Calculated properties

Q: What does r²SCAN+U give for NaV3(PO4)3 [Ima2]?
A: The bulk elastic modulus is 103 GPa.

Q: What does DFT (r2SCAN) give for B$_{12}$CaSn [Fm-3m]?
A: The bulk elastic modulus is 156 GPa.

Q: What does r²SCAN+rVV10 give for In$_{3}$Te$_{8}$TiY$_{3}$ [R-3m]?
A: The bulk elastic modulus is 31 GPa.

Q: What does DFT (r2SCAN) give for U2RhIn8 [P4/mmm]?
A: The bulk elastic modulus is 76 GPa.

Q: What does r²SCAN+U give for vanadium(IV) oxyfluoride [P1]?
A: The bulk elastic modulus is 30 GPa.

Q: What does DFT (r2SCAN) give for GeNb$_{2}$ [Pnma]?
A: The bulk elastic modulus is 188 GPa.

Task: estimate the DFT (r2SCAN) result for PdPt$_{6}$W [P4/mmm].
Answer: bulk elastic modulus 268 GPa

Q: What does DFT (r2SCAN) give for BiFe$_{2}$Pd$_{8}$ [C2/m]?
A: The bulk elastic modulus is 156 GPa.

Q: What does DFT (r2SCAN) give for AlFeY$_{4}$ [C2/m]?
A: The bulk elastic modulus is 48 GPa.

Task: estimate the DFT (r2SCAN) result for Al$_{3}$CrSi$_{2}$Y$_{3}$ [P-62m].
Answer: bulk elastic modulus 91 GPa

Task: estimate the r²SCAN+rVV10 result for C$_{17}$H$_{16}$N$_{4}$ [Pc].
Answer: bulk elastic modulus 12 GPa

Task: estimate the DFT (r2SCAN) result for zinc monoselenide [P6$_{3}$mc].
Answer: bulk elastic modulus 65 GPa
As measured, ZnSe (F-43m) has a bulk modulus of 61.8 GPa.